Sc₂YN₃ [P3̄m1] was studied in r2SCAN, where its centroid of the Y-projected phonon DOS equals 207 cm-1, its centroid of the Sc-projected phonon DOS equals 262 cm-1 and its centroid of the N-projected phonon DOS equals 447 cm-1.
corundum-type Lu₂S₃ was studied in r2SCAN, where its centroid of the Lu-projected phonon DOS equals 103 cm-1 and its centroid of the S-projected phonon DOS equals 236 cm-1.
matlockite (PbClF) [P4/nmm] was studied in r2SCAN, where its centroid of the Pb-projected phonon DOS equals 67 cm-1, its centroid of the Cl-projected phonon DOS equals 134 cm-1 and its centroid of the F-projected phonon DOS equals 214 cm-1.
WCoSmNaO₆ [P2₁] was studied in r2SCAN+U, where its centroid of the Na-projected phonon DOS equals 180 cm-1, its centroid of the Sm-projected phonon DOS equals 139 cm-1, its centroid of the Co-projected phonon DOS equals 207 cm-1, its centroid of the W-projected phonon DOS equals 196 cm-1 and its centroid of the O-projected phonon DOS equals 437 cm-1.
Hg₂AgBS₄ [Pmn2₁] was studied in r2SCAN, where its centroid of the Ag-projected phonon DOS equals 66 cm-1, its centroid of the Hg-projected phonon DOS equals 56 cm-1, its centroid of the B-projected phonon DOS equals 549 cm-1 and its centroid of the S-projected phonon DOS equals 267 cm-1.
PtDyAs [P6₃/mmc] was studied in r2SCAN, where its centroid of the Dy-projected phonon DOS equals 91 cm-1, its centroid of the Pt-projected phonon DOS equals 91 cm-1 and its centroid of the As-projected phonon DOS equals 178 cm-1.
Within r2SCAN+U, CoCs₂SiO₄ [Cmc2₁] is found to have a centroid of the Cs-projected phonon DOS of 68 cm-1, a centroid of the Co-projected phonon DOS of 208 cm-1, a centroid of the Si-projected phonon DOS of 567 cm-1 and a centroid of the O-projected phonon DOS of 434 cm-1.
Nd2NiO4 [P42/ncm] was studied in r2SCAN+U, where its centroid of the Nd-projected phonon DOS equals 137 cm-1, its centroid of the Ni-projected phonon DOS equals 254 cm-1 and its centroid of the O-projected phonon DOS equals 378 cm-1.
Within r2SCAN, AgSi₂BO₆ [C2/c] is found to have a centroid of the Ag-projected phonon DOS of 92 cm-1, a centroid of the Si-projected phonon DOS of 597 cm-1, a centroid of the B-projected phonon DOS of 828 cm-1 and a centroid of the O-projected phonon DOS of 543 cm-1.
quadruple perovskite Ru₄Cu₃SrO₁₂ was studied in r2SCAN, where its average phonon wavenumber equals 352 cm-1, its equivalent Debye temperature for the first phonon frequency moment equals 675 K, its max. phononic bandgap width equals 23 cm-1, its ZPVE equals 65.5 meV/atom and its constant-volume specific heat capacity at 298 K equals 0.441 J/(g K).
AuCd-type PtNb was studied in r2SCAN, where its centroid of the Nb-projected phonon DOS equals 173 cm-1 and its centroid of the Pt-projected phonon DOS equals 122 cm-1.
TeOF₂ [P2₁] was studied in r2SCAN+rVV10, where its centroid of the Te-projected phonon DOS equals 184 cm-1, its centroid of the O-projected phonon DOS equals 475 cm-1 and its centroid of the F-projected phonon DOS equals 264 cm-1.
BaGaAlTe4 [P4/nbm] was studied in r2SCAN+rVV10, where its centroid of the Ba-projected phonon DOS equals 75 cm-1, its centroid of the Ga-projected phonon DOS equals 160 cm-1, its centroid of the Al-projected phonon DOS equals 278 cm-1 and its centroid of the Te-projected phonon DOS equals 98 cm-1.
PtNa₂H₄ [I4/mmm] was studied in r2SCAN, where its centroid of the Na-projected phonon DOS equals 156 cm-1, its centroid of the Pt-projected phonon DOS equals 87 cm-1 and its centroid of the H-projected phonon DOS equals 1117 cm-1.
Within r2SCAN, Pd₂NdSi₂ [I4/mmm] is found to have a centroid of the Nd-projected phonon DOS of 110 cm-1, a centroid of the Pd-projected phonon DOS of 121 cm-1 and a centroid of the Si-projected phonon DOS of 285 cm-1.
Ca4As2Te [Fd-3m] was studied in r2SCAN+rVV10, where its centroid of the Ca-projected phonon DOS equals 171 cm-1, its centroid of the As-projected phonon DOS equals 137 cm-1 and its centroid of the Te-projected phonon DOS equals 79 cm-1.
Within r2SCAN+rVV10, OsY₄Br₄ [C2/c] is found to have a centroid of the Y-projected phonon DOS of 149 cm-1, a centroid of the Os-projected phonon DOS of 130 cm-1 and a centroid of the Br-projected phonon DOS of 104 cm-1.
skippenite (Bi₂TeSe₂) was studied in r2SCAN+rVV10, where its centroid of the Bi-projected phonon DOS equals 70 cm-1, its centroid of the Te-projected phonon DOS equals 93 cm-1 and its centroid of the Se-projected phonon DOS equals 118 cm-1.
Within r2SCAN, Sc₄SbN₃ [P6₃/mmc] is found to have a centroid of the Sc-projected phonon DOS of 264 cm-1, a centroid of the Sb-projected phonon DOS of 120 cm-1 and a centroid of the N-projected phonon DOS of 456 cm-1.
Within r2SCAN+U, WMnMg₂O₆ [R3] is found to have a centroid of the Mg-projected phonon DOS of 321 cm-1, a centroid of the Mn-projected phonon DOS of 198 cm-1, a centroid of the W-projected phonon DOS of 190 cm-1 and a centroid of the O-projected phonon DOS of 455 cm-1.
Within r2SCAN+U, Pd₃FeBi₂O₈ [P1̄] is found to have an average phonon wavenumber of 322 cm-1, an equivalent Debye temperature for the first phonon frequency moment of 617 K, a max. phononic bandgap width of 24 cm-1, a ZPVE of 59.8 meV/atom and a constant-volume specific heat capacity at 298 K of 0.302 J/(g K).
Cs₂PoI₆ [Fm3̄m] was studied in r2SCAN+rVV10, where its centroid of the Cs-projected phonon DOS equals 38 cm-1, its centroid of the Po-projected phonon DOS equals 96 cm-1 and its centroid of the I-projected phonon DOS equals 64 cm-1.
Within r2SCAN, RhBiLi₄O₆ [C2] is found to have a centroid of the Li-projected phonon DOS of 308 cm-1, a centroid of the Bi-projected phonon DOS of 149 cm-1, a centroid of the Rh-projected phonon DOS of 265 cm-1 and a centroid of the O-projected phonon DOS of 404 cm-1.
VBiCa₂O₆ [Cmc2₁] was studied in r2SCAN, where its centroid of the Ca-projected phonon DOS equals 209 cm-1, its centroid of the Bi-projected phonon DOS equals 115 cm-1, its centroid of the V-projected phonon DOS equals 420 cm-1 and its centroid of the O-projected phonon DOS equals 405 cm-1.
Within r2SCAN+rVV10, TlSbTeSe [R3m] is found to have a centroid of the Tl-projected phonon DOS of 44 cm-1, a centroid of the Sb-projected phonon DOS of 81 cm-1, a centroid of the Te-projected phonon DOS of 91 cm-1 and a centroid of the Se-projected phonon DOS of 100 cm-1.
YInP₂O₈ [I4̄m2] was studied in r2SCAN, where its centroid of the Y-projected phonon DOS equals 215 cm-1, its centroid of the In-projected phonon DOS equals 152 cm-1, its centroid of the P-projected phonon DOS equals 642 cm-1 and its centroid of the O-projected phonon DOS equals 511 cm-1.
Within r2SCAN, CaSrF₄ [I4₁/amd] is found to have a centroid of the Sr-projected phonon DOS of 156 cm-1, a centroid of the Ca-projected phonon DOS of 215 cm-1 and a centroid of the F-projected phonon DOS of 260 cm-1.
Within r2SCAN, AlI₃O₉ [P6₃] is found to have a centroid of the Al-projected phonon DOS of 392 cm-1, a centroid of the I-projected phonon DOS of 197 cm-1 and a centroid of the O-projected phonon DOS of 437 cm-1.
Within r2SCAN, BeZn₄S₅ [I4̄m2] is found to have a centroid of the Zn-projected phonon DOS of 155 cm-1, a centroid of the Be-projected phonon DOS of 433 cm-1 and a centroid of the S-projected phonon DOS of 281 cm-1.
Within r2SCAN+U, MnSiB₂O₆ [R3̄] is found to have a centroid of the Mn-projected phonon DOS of 179 cm-1, a centroid of the Si-projected phonon DOS of 496 cm-1, a centroid of the B-projected phonon DOS of 915 cm-1 and a centroid of the O-projected phonon DOS of 572 cm-1.
FeB-type LaSi [Pnma] was studied in r2SCAN, where its centroid of the La-projected phonon DOS equals 102 cm-1 and its centroid of the Si-projected phonon DOS equals 232 cm-1.
RhLaP [I4₁md] was studied in r2SCAN, where its centroid of the La-projected phonon DOS equals 98 cm-1, its centroid of the Rh-projected phonon DOS equals 120 cm-1 and its centroid of the P-projected phonon DOS equals 254 cm-1.